Calculated properties

[r2SCAN's bands fitted to HSE06's (with spin-orbit coupling)] GeSe2 in I-42d, tetragonal: band gap of the bands used, in HSE06 with spin-orbit coupling = 2.48 eV
[r2SCAN's bands fitted to HSE06's (with spin-orbit coupling)] ZnInGaO4 in R3m, rhombohedral: band gap of the bands used, in HSE06 with spin-orbit coupling = 2.98 eV
[r2SCAN's bands fitted to HSE06's (with spin-orbit coupling)] chalcopyrite ZnSnP2: band gap of the bands used, in HSE06 with spin-orbit coupling = 1.66 eV
[r2SCAN's bands fitted to HSE06's (with spin-orbit coupling)] ordered ReSe0.5S1.5 in P-1, triclinic: band gap of the bands used, in HSE06 with spin-orbit coupling = 1.48 eV
[r2SCAN's bands fitted to HSE06's (with spin-orbit coupling)] sphalerite-type CdTe: band gap of the bands used, in HSE06 with spin-orbit coupling = 1.28 eV
[r2SCAN's bands fitted to HSE06's (with spin-orbit coupling)] Sr4SnN4 in P-1, triclinic: band gap of the bands used, in HSE06 with spin-orbit coupling = 1.65 eV
[r2SCAN's bands fitted to HSE06's (with spin-orbit coupling)] AgZn2GaS4 in I-42m, tetragonal: band gap of the bands used, in HSE06 with spin-orbit coupling = 2.72 eV
[r2SCAN's bands fitted to HSE06's (with spin-orbit coupling)] chalcopyrite AgAlTe2: band gap of the bands used, in HSE06 with spin-orbit coupling = 2.13 eV
[r2SCAN's bands fitted to HSE06's (with spin-orbit coupling)] chalcopyrite CuGaTe2 in I-42d, temperature: 600, bands: hse06, carriers: holes, doping: 19: band gap of the bands used, in HSE06 with spin-orbit coupling = 1.13 eV
[r2SCAN's bands fitted to HSE06's (with spin-orbit coupling)] BaCaSn in Pnma, orthorhombic: band gap of the bands used, in HSE06 with spin-orbit coupling = 0.57 eV
[r2SCAN's bands fitted to HSE06's (with spin-orbit coupling)] Zn3BeTe4 in P-43m, cubic: band gap of the bands used, in HSE06 with spin-orbit coupling = 2.47 eV
[r2SCAN's bands fitted to HSE06's (with spin-orbit coupling)] Ag2In2SiSe6 in Cc, monoclinic: band gap of the bands used, in HSE06 with spin-orbit coupling = 1.41 eV
[r2SCAN's bands fitted to HSE06's (with spin-orbit coupling)] AgGaGeS4 in P1: band gap of the bands used, in HSE06 with spin-orbit coupling = 2.64 eV
[r2SCAN's bands fitted to HSE06's (with spin-orbit coupling)] ZrSnO3 in R3m, temperature: 900, bands: hse06, carriers: holes, doping: 19: band gap of the bands used, in HSE06 with spin-orbit coupling = 3.74 eV
[r2SCAN's bands fitted to HSE06's (with spin-orbit coupling)] CdSiSb2 in I-42d: band gap of the bands used, in HSE06 with spin-orbit coupling = 0.84 eV
[r2SCAN's bands fitted to HSE06's (with spin-orbit coupling)] CsZnAuSe2 in Cmme, orthorhombic: band gap of the bands used, in HSE06 with spin-orbit coupling = 2.66 eV